crystal & symmetry & case & functional & remark & result \\
\hline
(101)-oriented Zr4AuAg surface & P4/mmm, No. 123 & film thickness 12.5 Å & HSE & - & workfunction 3.14 eV \\
Pd4Au3Al & I4/mmm, No. 139 & point defect v_Pd^×, supercell size: 32 atoms & rev-vdW-DF2 & - & density of states N(E) averaged over approximately EF ± 0.4 eV 0.353 states/eV per atom \\
TaPt6Ga & P4/mmm, No. 123 & point defect v_Pt^× (next to 4 Ga and 8 Pt), supercell size: 32 atoms & r2SCAN+SOC & - & density of states N(E) averaged over approximately EF ± 0.4 eV 0.311 states/eV per atom \\
BaSi2-type SrGe2 & - & point defect Ca_Sr (9-fold site), 1 in every 8 substituted & HSE & - & calculated width of the largest electronic gap close to EF 0.728 eV; calculated energy separation between the highest filled and lowest empty states 0.728 eV \\
Sc3Mn2CuPb3 & Amm2 & - & GGA-PBEsol & - & density of states N(E) averaged over approximately EF ± 0.4 eV 0.830 states/eV per atom; spin polarization P close to the Fermi level -41.56 %; maximum local spin moment 3.290 μB \\
YB4 & P4/mbm, No. 127 & point defect Bi_Y, 1 in every 8 substituted & EV93 & - & density of states N(E) averaged over approximately EF ± 0.4 eV 0.113 states/eV per atom \\
Cu5Ge & Cmmm, No. 65 & point defect Ge_Cu^× (site 1 of 3), 36-atom simulation cell, Ge-rich chemical potentials & PET-MAD-S 1.6 (machine-learned potential) & - & formation enthalpy 1.13 eV \\
Ba2Sr7 & P-3m1, No. 164 & point defect v_Sr^× (next to 3 Ba and 5 Sr), supercell size: 36 atoms & LDA & - & density of states N(E) averaged over approximately EF ± 0.4 eV 1.139 states/eV per atom \\
CrP & C2/c, No. 15 & - & r²SCAN & - & density of states N(E) averaged over approximately EF ± 0.4 eV 0.765 states/eV per atom \\
MnCr2TeO8 & Cmmm & neutral Cr vacancy, 24-atom cell, from the pure elements & GGA-PBEsol & not the ground state & formation enthalpy 5.32 eV \\
(11-20)-oriented AuAg3In surface & R3m, No. 160 & film thickness 5.9 Å & GGA-PBEsol & - & workfunction 4.34 eV \\
MnNi6Zn & P-6m2 & - & PBEsol+DMFT & - & largest screened d-shell local moment in the paramagnetic phase 3.453 μB; largest unscreened (instantaneous) d-shell local moment 3.630 μB \\